First-principles data

r2SCAN gives C_i in AlN (in its lowest form at each charge) (remark: the spin is unsure; not checked against measurements) a relaxation volume in charge state 0 of 13.2 Å³, a biaxial strain coefficient of the formation energy, (001) plane, tensile strain positive, charge state q = 0 of -248 meV/%, a rate of change of the formation energy with uniaxial-stress tensile strain along [100], q = 0, lowest value over orientations of -103 meV/% and a strain derivative of the defect formation energy for uniaxial stress along [100] (tensile strain positive), charge state 0, maximum over defect orientations of -59 meV/%.
LAK + Landauer transport gives the Σ21 (4-21)[11-2] symmetric tilt grain boundary in fcc Ag (remark: the same calculation in r2SCAN missed its lab check) an area-specific resistance of 0.102 fΩ m², a R̄ of 8.28 % and a Landauer conductance per unit area of 0.8093 ×10¹⁵ S/m².